Computed values

According to LAK on r2SCAN geometries, an O atom (bonded to 1 In and 2 Ga; to 1 In, 2 Ga and 1 Zn without the defect; 3.48 Å from the defect) at interstitial H (charge -1; as a hydroxyl; nearest metals Zn at 2.2 Å, Ga at 2.2 Å, In at 2.7 Å, Zn at 2.8 Å and Ga at 3.1 Å) in a-In–Ga–Zn–O with cation ratio In:Ga:Zn = 1:2:1 (remark: such values missed their lab check; a learned potential made the glass; metals trap two of the electrons, and in HSE06 such forms are almost never as stable as charge +1) has a quadrupole coupling C_Q of ¹⁷O of 5.22 MHz.
According to rev-vdW-DF2, the reaction Rh(EtCp)* → Rh* + (EtCp)* on Rh(100) (remark: this method missed its lab check; DFT didn't follow the whole path) has an activation barrier from the adsorbed reactant of 1.01 eV.
At the r2SCAN molecular dynamics level, the recoil ejection of Br from the surface of initially clean Ge(100)-p(2×2) (asymmetric dimers) with 1.6 HBr/nm² added (3.871 eV primary knock-on atom Br in the topmost position, 1 Br–Ge bond to the slab, directed along the normal toward vacuum, 1.28 nm² cell, 0 K, one simulation) shows a greatest force pulling the Br back of 1.96 eV/Å, a rise of the Br at the greatest force of 0.72 Å, an angle of its flight from the normal (as the Br comes clear) of 18 degrees, a kinetic energy of its lateral motion (as the Br comes clear) of 0.05 eV, a kinetic energy of the slab (as the Br comes clear) of 0.16 eV and a largest displacement in the slab (as the Br comes clear) of 0.61 Å.
At the DFT (r2SCAN) level, Cl at the (10-13)[1-210] symmetric tilt grain boundary in hcp Ru (substituting for Ru, 4.5 solute atoms per nm²) shows a shortest Cl-Ru distance of 2.35 Å, a shortest Cl-Cl distance of 2.70 Å, a Bader charge of the Cl solute of -0.52 e and an expansion normal to the boundary, relative to the clean one of 0.01 Å.
At the rev-vdW-DF2 level, atomic I adsorbed on Si-terminated tetragonal WSi2(112) precovered with 5.6 I per nm² (1.24 nm² cell) (remark: this method missed its lab check on clean surfaces; the surface itself rearranges; the layer rearranges into a higher form than its reference, and a lower one may exist; the layer has a lower arrangement that the search missed; may include a further rebuilding of the surface) shows an adsorption energy (negative if bound) of -1.65 eV and a change in adsorption energy from the clean surface (positive if weaker) of 1.10 eV.
At the LAK on r2SCAN geometries level, an O atom (bonded to 3 Ga; 3.97 Å from the defect) at an O vacancy holding one H (charge +1; as H on metal; the missing O was bonded to 2 Ga and 1 Zn; nearest metals Ga at 1.9 Å, Zn at 2.0 Å, Ga at 2.5 Å, Ga at 2.5 Å and Zn at 3.5 Å) in amorphous oxide of Ga and Zn in the atomic ratio 2:1 (remark: such values missed their lab check; a learned potential made the glass; includes a lasting rearrangement of the glass) shows a quadrupole coupling C_Q of ¹⁷O of 5.55 MHz.
According to PBE0-D3(BJ)/SMD//B3LYP-D4, H₃PO₄-mediated Ge–O bond scission in the GeO₂ model cluster Ge(OH)₃-OGe(OH)₃ in water (plus 2 explicit H2O, etchant conc. 1 M, proceeding associatively) (remark: this method missed its lab check) has a Gibbs energy of the reactant complex relative to the separated reactants (25 °C) of -5.8 kJ/mol, a Gibbs energy of the first transition state relative to the separated reactants (Ge-O forms, 25 °C) of 21.2 kJ/mol, a Gibbs energy of the first intermediate relative to the separated reactants (adduct, 25 °C) of 12.8 kJ/mol, a Gibbs energy of the second transition state relative to the separated reactants (H transfer, 25 °C) of 28.5 kJ/mol, a Gibbs energy of the second intermediate relative to the separated reactants (adduct, 25 °C) of 22.1 kJ/mol and a Gibbs energy of the third transition state relative to the separated reactants (Ge-O breaks, 25 °C) of 25.0 kJ/mol.
According to B3LYP-D4/C-PCM with no outer waters, [TeF₄(OH)]- (solvent: water) (distorted square-based pyramidal, singlet spin state) has a highest harmonic wavenumber of 3725 cm-1.
According to DFT (r2SCAN), an ordered alloy with Zn substituting for 1 of 16 Mo atoms in Mo (space group Im3̄m, cubic) (charge-neutral Mo₁₅Zn cell with Pm-3m symmetry, uniaxial tensile loading along [100], all other stress components relaxed to zero) has a transverse strain (perpendicular to the load and to [010], at 1% tensile strain) of -0.3 %, a transverse strain (perpendicular to the load and to [010], at 2.5% tensile strain) of -0.7 %, a transverse strain (perpendicular to the load and to [010], at 5% tensile strain) of -1.4 %, a transverse strain (perpendicular to the load and to [010], at 7.5% tensile strain) of -2.1 %, a transverse strain (perpendicular to the load and to [010], at 10% tensile strain) of -2.8 % and a transverse strain (perpendicular to the load and to [010], at 12.5% tensile strain) of -3.6 %.
At the CCSD(T) with measured sublimation enthalpies level, the reaction Ni(tmeda)Cl2(g) + 2 Zn(C2H5)2(g) → Ni(s) + 2 Zn(C2H5)Cl(g) + 3/2 C2H4(g) + 1/2 C2H6(g) + 2 C2H2(g) + 2 HCN(g) + 11/2 H2(g) (tmeda: tetramethylethylenediamine) shows a reaction enthalpy at 298 K of 7.95 eV.
At the r2SCAN ΔSCF on r2SCAN+rVV10 geometries level, a Si atom (bonded to H and 3 Cl, and to N of the surface) of intact adsorbed SiHCl3 on bare, unpassivated (101̄0) AlN (adsorption density 1.08 nm⁻²) (remark: not checked against measurements; partly dissociated, with a bond stretched by over 18%; at best metastable, as a reacted form is lower) shows a core-level Si 2p3/2 binding-energy shift (relative to Si bonded to H and 3 Cl in gaseous SiHCl3) of -1.57 eV, an initial-state part of the Si 2p3/2 shift (relative to Si bonded to H and 3 Cl in gaseous SiHCl3) of 0.03 eV and a final-state (screening) part of the Si 2p3/2 shift (relative to Si bonded to H and 3 Cl in gaseous SiHCl3) of -1.60 eV.
At the DFT (PBEsol) level, SiO2 (space group P42/mnm) (rutile-type structure, in tension along [001], other stresses relaxed) (remark: the same calculation in r2SCAN missed its lab check; in r2SCAN an instability sets in before the peak) shows an ideal tensile strength (first peak of the true stress) of 63.0 GPa.
At the r2SCAN-D4//ωB97X-D3(BJ) level, vapor-phase SiF₂ insertion into a bond of RhCl₃ producing Rh(SiClF₂)Cl₂ (remark: the same calculation in ωB97M-V missed its lab check on transition metals' reaction enthalpies; a ground state's spin is unsure) shows a reaction enthalpy at 298 K of -337.0 kJ/mol.
At the r2SCAN+rVV10 level, an M-phase (P21/c) Hf₀.₅Zr₀.₅O₂ (001) film with 6 layers of metal ions and vacuum on both sides (Hf and Zr in alternate planes, 2×1 cell, bare, doped with 1 Mg for Hf and 1 O vacancy per 53 Å² cell, dopants in the outermost cation layer at the face with the lower vacuum level before doping) (remark: not checked against measurements) shows a mean change on doping in the bond vectors of cation layer 1 (counted from the face with the higher vacuum level before doping) of 0.01 Å, a mean change on doping in the bond vectors of cation layer 2 (counted from the face with the higher vacuum level before doping) of 0.01 Å, a mean change on doping in the bond vectors of cation layer 3 (counted from the face with the higher vacuum level before doping) of 0.02 Å, a mean change on doping in the bond vectors of cation layer 4 (counted from the face with the higher vacuum level before doping) of 0.05 Å, a mean change on doping in the bond vectors of cation layer 5 (counted from the face with the higher vacuum level before doping) of 0.16 Å and a mean change on doping in the bond vectors of cation layer 6 (counted from the face with the higher vacuum level before doping) of 0.69 Å.
According to rev-vdW-DF2, SiH₃(ads) on Si-terminated t-MoSi₂(112) (F precoverage = 16.9 nm⁻²) (A = 1.24 nm²) (remark: the surface itself rearranges; the layer rearranges into a higher form than its reference, and a lower one may exist; the layer has a lower arrangement that the search missed; may include a further rebuilding of the surface) has a shortest bond from adsorbate Si to surface Si of 2.41 Å and a longest Si-H bond length within the adsorbate of 1.49 Å.
At the hybrid DFT (HSE06) level, Y on Cd's site in zinc-blende CdTe (space group F-43m) (remark: this method missed its lab check) shows a highest stable charge of 1 e and a lowest stable charge of 0.00 e.
At the rev-vdW-DF2 with HSE06 band edges level, Pdᵢ in GeAsSe (space group Pnna, orthorhombic) (chemical potentials referenced to the elemental phases) (remark: a lower state may be missing; not checked against measurements) shows a formation energy with Fermi level in mid gap of 0.41 eV and a most stable charge with Fermi level in mid gap of 0.00 e.
According to PBE0-D3(BJ) on r2SCAN+rVV10 geometries, the reaction Zn-O + H2 → Zn-H + H-O of one molecule with one Zn-O bond in a-Zn₂SiO₄ (lowest of all such bonds tested) (remark: the same calculation in r2SCAN+rVV10 missed its lab check on reaction energies; a learned potential made the glass; the search is unsure in glasses with a metal; reducing the cations instead may be far more favourable) has a reaction energy (from the free gas and the empty glass, negative if favourable) of -0.66 eV.
At the harmonic transition-state theory on r2SCAN+rVV10//rev-vdW-DF2 level, the reaction SiFCH3* → SiCH3* + F* on Si/Ti-terminated C54-TiSi2(131) (axes a < b < c) (remark: the same calculation in rev-vdW-DF2 missed its lab check on barriers; no saddle, as the path falls straight to the products; a reactant or product has no intact minimum) shows a log10 of the backward rate constant in s⁻¹ (300 °C, per site at unit coverages) of 8.0.
According to DFT (r2SCAN), Re (space group P6₃/mmc, hexagonal) (shear plane (0001), shear direction [21̄1̄0], remaining stresses zero) (remark: in r2SCAN the structure is unstable, or nearly so, even before it's strained) has a shortest Re-Re distance (among the unstrained crystal's neighbours, at the highest stress) of 2.63 Å and a longest Re-Re distance (among the unstrained crystal's neighbours, at the highest stress) of 2.91 Å.
According to TASK on r2SCAN geometries, 7.6×10²⁰ cm⁻³ Tl-doped SiC (polytype 3C, F-43m, C-site dopant fraction 1.56%) (neutral dopants in a periodic supercell, undoped r2SCAN lattice parameters, without SOC) (remark: not checked against measurements) has a share of the conduction band edge on Tl of 2.2 % and a spin splitting of the conduction band edge (minority minus majority) of 0.008 eV.
According to r2SCAN+rVV10 on rev-vdW-DF2 geometries, an ordered monolayer of the carboxylic acid C11H5F17O2 (R-COOH → RCOO* + H*, R = 1H,1H,2H,2H-perfluorodecyl, H* on a surface anion) on uncovered (0001) surface of the hexagonal phase of La₂O₃ (molecules packed at 3.74 per nm², 2 to a cell) (remark: this kind of calculation missed its lab check; such changes were mostly too negative; includes a rearrangement of the surface) has a change in work function on coating (the step in the vacuum level, with no band bending) of 1.50 eV.
According to r2SCAN ΔSCF, the Si_Ga-Be_Ga complex in monoclinic Ga₂O₃ (charge 0, on the Ga site with 4 O at 1.84 to 1.87 Å, atom: Be with 4 O at 1.65 to 1.78 Å, part of the defect) (remark: such values missed their lab check, which had only other elements) has a core-level Be 1s binding-energy shift (relative to Be on Ga's site at charge -1) of 0.68 eV.
At the LAK on r2SCAN geometries level, an O atom (bonded to 4 In; 3.74 Å from the defect) at an O vacancy (charge +2; the missing O was bonded to 2 In and 1 Ga; nearest metals Ga at 1.9 Å, In at 2.5 Å, In at 2.8 Å, In at 3.2 Å and In at 3.6 Å) in amorphous oxide of In and Ga in the atomic ratio 2:1 (remark: such values missed their lab check; a learned potential made the glass; includes a lasting rearrangement of the glass) shows a quadrupole coupling C_Q of ¹⁷O of -2.15 MHz.
At the ωB97M-V//r2SCAN+rVV10 level, the reaction Hf(NH2)* + 3 Cl* → Hf vacancy + HfCl3(NH2)(g) at a top Hf atom (originally bonded to 4 O and 3 Cl) on surface-chlorinated monoclinic HfO₂(1̄11) (Cl coverage: 9.2 atoms/nm²) (cell area 1.31 nm²) (remark: not checked against measurements; a state may be metastable; includes the strain of a crowded layer; may include a rearrangement of the surface) shows a desorption energy of the etch product of 2.43 eV.
According to r2SCAN ΔSCF on r2SCAN+rVV10 geometries, a Si atom (bonded to 3 H and N) of intact adsorbed trisilylamine on hydroxylated wurtzite ZnO(0001), with 5.6 bridging OH per nm² (coverage 0.92 per nm²) (remark: not checked against measurements; the slab has an unscreened polarization field; at best metastable, as a reacted form is lower; a bond of the surface opens) has a core-level Si 2p3/2 binding-energy shift (relative to Si bonded to 3 H and N in gaseous SiH3(NSi2H6)) of -2.96 eV, an initial-state part of the Si 2p3/2 shift (relative to Si bonded to 3 H and N in gaseous SiH3(NSi2H6)) of -1.14 eV and a final-state (screening) part of the Si 2p3/2 shift (relative to Si bonded to 3 H and N in gaseous SiH3(NSi2H6)) of -1.82 eV.
According to DD-PBE0 on HSE06 geometries, F on O's site next to Y on Ge's site in α-quartz GeO2 (space group P3121) (charge +1, spin 1/2, about C1 symmetry, nucleus: Ge with 4 O at 1.73 to 1.74 Å, 4.41 Å from the atom with the most spin) (remark: the isotropic part lacks core polarization) has an isotropic ⁷³Ge hyperfine coupling a of 0.72 MHz and an axial ⁷³Ge hyperfine coupling b (A∥ = a + 2b) of -0.01 MHz.
At the rev-vdW-DF2 level, an ordered monolayer of the thiol C11H22S (R-SH → RS* + ½ H2, R = undec-10-enyl) on clean Ta(110) (molecules packed at 4.35 per nm², 1 to a cell) shows a number of gauche bonds in the tails of 0 per cell, a mean number of bonds to the surface of 4 per molecule and a mean bond length from the molecule's S to the surface's Ta of 2.59 Å.
At the r2SCAN+rVV10//rev-vdW-DF2 level, SiHCl₂ coadsorbed with a pre-existing acetylacetonate adlayer (2.6 acac per nm²) on a Co/Si-terminated CoSi(100) slab (1.56 nm² cell, acac: acetylacetonate) (remark: the same calculation in rev-vdW-DF2 missed its lab check on clean surfaces; the slab's lower magnetic state isn't used; the clean surface's cell may differ in width) shows a change in adsorption energy from the clean surface (positive if weaker) of 0.66 eV.
According to harmonic transition-state theory on optB88-vdW//rev-vdW-DF2, the reaction Co(iPr-amd)2* + H* → Co(iPr-amd)* + HiPr-amd* on Co/Si-terminated CoSi2(110) (HiPr-amd: N,N'-diisopropylacetamidine, iPr-amd: N,N'-diisopropylacetamidinate) (remark: the same calculation in rev-vdW-DF2 missed its lab check on barriers; the saddle is only one stage's, and another may be higher; the barrier may be far too high, as the path may not begin at the reactant's lowest pose; DFT didn't follow the whole path) has a log10 of the forward rate constant in s⁻¹ (200 °C, per site at unit coverages) of 6.8, a log10 of the forward rate constant in s⁻¹ (300 °C, per site at unit coverages) of 7.9, a log10 of the forward rate constant in s⁻¹ (400 °C, per site at unit coverages) of 8.6 and a log10 of the backward rate constant in s⁻¹ (300 °C, per site at unit coverages) of -16.2.
At the HSE06 ΔSCF on r2SCAN geometries level, an In atom (neighbours O at 2.02, 2.07, 2.17, 2.18 and 2.24 Å; nearest metal Ga at 3.08 Å; 3.07 Å from the defect) at an O vacancy (charge +2; the missing O was bonded to 1 In and 2 Ga; nearest metals Ga at 2.4 Å, In at 2.5 Å, Ga at 2.5 Å, In at 3.1 Å and Ga at 3.6 Å) in amorphous oxide of In and Ga in the atomic ratio 1:2 (remark: not checked against measurements; a learned potential made the glass; includes a lasting rearrangement of the glass; without the cell's charged background, about 0.2 eV higher per unit of positive charge) shows a core-level In 3d binding-energy shift (relative to its element's mean in the defect-free film) of 0.04 eV.
According to HSE06 ΔSCF on r2SCAN+rVV10 geometries, a C atom (in C3H7O; bonded to H, O and 2 C) of reacted iPrOH (split into C3H7O (on Ga) and H (on N)) on bare, unpassivated (101̄0) GaN (adsorption density 1.01 nm⁻²) (remark: its lab check passed, but had no case like this; other products may be lower) has a core-level C 1s binding energy (from the vacuum level of the adsorbate-free surface, calibrated to one measured line) of 290.55 eV.